DFT results

Task: estimate the r2SCAN result for A15 V₃Pt.
Answer: L* 86, CIELAB a* 0.00, b* 4 and C*_ab 4

Task: estimate the r2SCAN result for NbIr (space group P21/m).
Answer: L* 78, CIELAB a* 0.00, b* -1 and C*_ab 1

Task: estimate the r2SCAN result for tetragonal Y₅In₂As (space group I4/mcm).
Answer: L* 74, CIELAB a* 3, b* 4 and C*_ab 5

Q: What does r2SCAN give for orthorhombic Ca₃GaAlGe₂ (space group Imm2)?
A: The L* is 72, the CIELAB a* is 0.00, the b* is -2 and the C*_ab is 2.

Q: What does r2SCAN give for tetragonal ScZrAu₄ (space group P4/mmm)?
A: The L* is 76, the CIELAB a* is -1, the b* is 0.00 and the C*_ab is 1.

Task: estimate the r2SCAN result for cubic Mg₄In₃Ga₃ (space group I4̄3d).
Answer: L* 93, CIELAB a* 0.00, b* 0.00 and C*_ab 0.00

Task: estimate the r2SCAN result for NiCuP (space group F-43m).
Answer: L* 67, CIELAB a* 10, b* 7 and C*_ab 12

Q: What does r2SCAN give for tetragonal YMg₂Ga₉ (space group P4/mmm)?
A: The L* is 93, the CIELAB a* is 0.00, the b* is 1 and the C*_ab is 1.

Q: What does r2SCAN give for tetragonal Ba₂Zn₅Al₃ (space group P4̄m2)?
A: The L* is 81, the CIELAB a* is -3, the b* is 3 and the C*_ab is 4.

Q: What does r2SCAN give for orthorhombic Hf₂Cu₂Ga₃ (space group Cmcm)?
A: The L* is 77, the CIELAB a* is -1, the b* is 5 and the C*_ab is 5.

Q: What does r2SCAN give for rhombohedral Zr₂CuZn₁₆ (space group R3m)?
A: The L* is 77, the CIELAB a* is 2, the b* is 0.00 and the C*_ab is 2.

Task: estimate the r2SCAN result for orthorhombic BaSr₅Au₆ (space group Cmmm).
Answer: L* 72, CIELAB a* 1, b* 36 and C*_ab 36

Task: estimate the r2SCAN result for orthorhombic BaPtZn₂Ga (space group Imm2).
Answer: L* 86, CIELAB a* -4, b* 9 and C*_ab 10

Task: estimate the r2SCAN result for tetragonal Mg₄HfZn₅ (space group P4/mmm).
Answer: L* 88, CIELAB a* 1, b* 2 and C*_ab 2

Task: estimate the r2SCAN+rVV10 result for orthorhombic GaSn₄Te₅ (space group Immm).
Answer: L* 88, CIELAB a* 3, b* 4 and C*_ab 5

Task: estimate the r2SCAN result for tetragonal NbPdGa₂ (space group P4/mmm).
Answer: L* 78, CIELAB a* -1, b* 4 and C*_ab 4

Q: What does r2SCAN give for tetragonal BaSrCa₂Pd (space group P4/mmm)?
A: The L* is 77, the CIELAB a* is -1, the b* is 2 and the C*_ab is 2.

Task: estimate the r2SCAN result for hexagonal PdNb₄Se₈ (space group P6₃/mmc).
Answer: L* 67, CIELAB a* -3, b* -6 and C*_ab 7

Task: estimate the r2SCAN result for YSc2ZrAs4 (space group P2/m).
Answer: L* 70, CIELAB a* -2, b* -1 and C*_ab 3

Task: estimate the r2SCAN result for hexagonal MgPd₆In (space group P6̄m2).
Answer: L* 82, CIELAB a* 0.00, b* 3 and C*_ab 4

Task: estimate the r2SCAN result for hexagonal Nb₅Si₃.
Answer: L* 79, CIELAB a* 0.00, b* 6 and C*_ab 6

Q: What does r2SCAN give for tetragonal MoCo₃Al₂ (space group P4/mmm)?
A: The L* is 77, the CIELAB a* is -2, the b* is 1 and the C*_ab is 2.

Q: What does r2SCAN give for hexagonal Ag₃Au₃Zn₁₀ (space group P6̄2m)?
A: The L* is 91, the CIELAB a* is 1, the b* is 2 and the C*_ab is 2.

Q: What does r2SCAN give for tetragonal La₄Pt₂Au (space group I4₁/amd)?
A: The L* is 81, the CIELAB a* is -2, the b* is 17 and the C*_ab is 18.